| Crystal | Space group | Functional | ΔHf [eV atom⁻¹] |
|---|---|---|---|
| ordered BaTe₀.₇₅S₀.₂₅ | P2/c | r²SCAN+rVV10 | -2.17 |